DFT results

formula, symmetry, case, functional, result, measured
In3GaS6, R3, -, PET-OMat-S (machine-learned potential), transverse speed of sound in a polycrystal 2.208 km/s; elastic Debye temperature 264.7 K, -
rutile TiO2, P42/mnm, "(001) surface, 11.7 Å film", r2SCAN, surface energy 1.41 J/m2, "TiO2 (rutile, P42/mnm): mean surface energy 2.2 J/m² (anhydrous surface)"
RuPtGeSi(001) surface, "P2_1, No. 4", d_slab = 9.8 Å, PBE, calculated band gap 0.00 eV, -
Zn6Se3Te2S, "P1, No. 1", -, PBE+D3(BJ), electron effective mass 0.08 m_e, -